PBEsol run on Cr3Co (Pm-3n) finished: electronic DOS in a window of about ±0.4 eV centered on the Fermi energy = 1.353 states/eV per atom, spin polarization near E_F = -2.09 %, maximum site-projected spin moment = 0.700 μB
PBEsol run on tetragonal CaLaIr4P4 (P4/mmm) finished: electronic DOS in a window of about ±0.4 eV centered on the Fermi energy = 0.475 states/eV per atom